DFT results

Q: What does r2SCAN+rVV10 give for RbBeP in P4/nmm?
A: The bulk modulus is 26 GPa.

Q: What does r2SCAN+U give for Rb$_{2}$Co$_{2}$O$_{5}$ in R-3m, no. 166?
A: The largest atomic moment is 2.78 μB, the magnetisation is 0.00 T and the lead of parallel spins over the best other order is -548.3 meV per magnetic atom.

Task: estimate the r2SCAN meta-GGA result for Ca3Mn5N8 in P-4.
Answer: computed band gap 0.0 eV

Task: estimate the r2SCAN meta-GGA result for CuNi(TeO$_{3}$)$_{2}$ in P2$_{1}$/c, no. 14.
Answer: density 6.62 g/cm³, energy above competing phases 56 meV/atom and cohesive energy 4.01 eV/atom

Q: What does r2SCAN meta-GGA give for Lu3BiO3 in Imm2?
A: The density is 9.92 g/cm³, the energy above competing phases is 163 meV/atom and the cohesive energy is 6.25 eV/atom.

Task: estimate the r2SCAN+rVV10 result for SrV$_{2}$O$_{6}$ in Cmce, no. 64 (spin-unpolarized).
Answer: energy of formation -2.8 eV/atom

Task: estimate the r2SCAN meta-GGA result for Hf6Ni14Si9 in Fm-3m.
Answer: density 9.63 g/cm³, energy above competing phases 74 meV/atom, cohesive energy 5.73 eV/atom and states at Fermi level 0.30 per eV per atom

Q: What does r2SCAN meta-GGA give for AuCu3-type ThSn$_{3}$ in Pm-3m, no. 221?
A: The shear modulus is 29 GPa and the Young's modulus is 76 GPa.

Q: What does DFT (PBE) give for chalcopyrite BeSiN$_{2}$ in I-42d, no. 122?
A: The density is 3.19 g/cm³, the energy above competing phases is 1 meV/atom and the cohesive energy is 5.91 eV/atom.
As measured, BeSiN2 (wurtzite, P63mc) has a density of 3.24 g/cm³ (calculated from lattice parameters, X-ray).

Task: estimate the r2SCAN meta-GGA result for U$_{5}$ON$_{3}$ in P2$_{1}$/m, no. 11 (species: Zr, start: crystal) (remark: the crystal is unstable).
Answer: energy given off on taking up solid Zr 1.42 eV per Zr atom

Task: estimate the r2SCAN meta-GGA result for Sc2InC in P63/mmc.
Answer: density 4.85 g/cm³, energy above competing phases 4 meV/atom, cohesive energy 5.20 eV/atom and states at Fermi level 0.26 per eV per atom

Q: What does r2SCAN with independent particles and HSE06's gap, where absorption reaches 1 per μm give for GePO2F5 in C2 (gap: HSE06, wavelength: 589, thickness: 500)?
A: The photon energy at which absorption reaches 1 per μm is 7.56 eV.

Q: What does a fit to the RPA's screening (on r2SCAN's bands) give for monoclinic Ga$_{2}$Se$_{3}$?
A: The inverse range of the screening is 1.20 Å⁻¹.

Task: estimate the r2SCAN meta-GGA result for CoNi$_{14}$In$_{7}$ in C2/m, no. 12.
Answer: volume 14 Å³/atom

Q: What does r2SCAN meta-GGA give for ThCoAl in P-62m?
A: The energy of formation is -0.4 eV/atom.

Task: estimate the r2SCAN+U result for BaMnIrO$_{6}$ in P312, no. 149.
Answer: net moment 0.0 μB/atom

Q: What does DFT (PBE) give for B3 BeS?
A: The density is 2.35 g/cm³, the energy above competing phases is -1071 meV/atom and the cohesive energy is 4.47 eV/atom.
As measured, it has a density of 2.36 g/cm³ (ZnS type) and a cohesive energy of 200 kcal/mol (four-coordinate structure).

Task: estimate the r2SCAN meta-GGA result for CrMn$_{5}$AlGe in R3m, no. 160.
Answer: net moment 0.9 μB/atom

Q: What does r2SCAN+rVV10 give for MnCr2O8 in P-3 (remark: the magnetic order is undecided)?
A: The largest atomic moment is 2.39 μB, the magnetisation is 0.25 T and the lead of parallel spins over the best other order is -0.2 meV per magnetic atom.

Q: What does r2SCAN meta-GGA give for BaMo3O3N2 in P-4m2?
A: The volume is 12 Å³/atom.

Task: estimate the DFT (PBE) result for LiEuTe in Pnma, no. 62.
Answer: energy of formation -1.0 eV/atom

Task: estimate the r2SCAN meta-GGA result for O3-NaCrO$_{2}$ in R-3m, no. 166.
Answer: net moment 0.0 μB/atom

Q: What does r2SCAN meta-GGA give for GeCl$_{2}$ in Pnma, no. 62?
A: The volume is 27 Å³/atom.

Task: estimate the r2SCAN+rVV10 result for GdSF in P4/nmm, no. 129.
Answer: largest atomic moment 6.92 μB, magnetisation 1.64 T and lead of parallel spins over the best other order 1 meV per magnetic atom

Task: estimate the r2SCAN meta-GGA result for Y$_{6}$CoBi$_{2}$ in P-62m, no. 189.
Answer: mean binding energy of F in the voids 5.34 eV per atom, swelling on filling with F 2.6 %, F atoms taken up per formula unit 1, energy above rivals once filled with F 63 meV per atom and mean binding energy of the F that fills it 5.34 eV

Task: estimate the r2SCAN meta-GGA result for Co$_{2}$NiCu$_{2}$ in R-3m, no. 166.
Answer: energy of formation 0.1 eV/atom

Q: What does r2SCAN+U give for NaCuNiF6 in Pc?
A: The net moment is 0.0 μB/atom.

Q: What does r2SCAN+rVV10 give for RbTe in Pbam, no. 55?
A: The net moment is 0.0 μB/atom.

Q: What does r2SCAN meta-GGA give for CaLaAl$_{2}$ in Amm2, no. 38?
A: The net moment is 0.0 μB/atom.

Task: estimate the HSE06 hybrid DFT result for Cl₆KTi₃ in P3̄1m.
Answer: computed band gap 0.5 eV

Q: What does r2SCAN+U give for Li$_{2}$CrCl$_{4}$ in Fdd2, no. 43?
A: The spin polarisation of a current along its best direction is 0.0 %, the largest altermagnetic splitting is 0.00 eV, the mean altermagnetic splitting is 0.000 eV and the lead of the best altermagnetic order over the best other is -5.4 meV per magnetic atom.

Q: What does GW (G₀W₀@r2SCAN) give for CuAlP$_{2}$Se$_{6}$ in P-31c, no. 163 (start: r²SCAN)?
A: The computed band gap is 1.4 eV.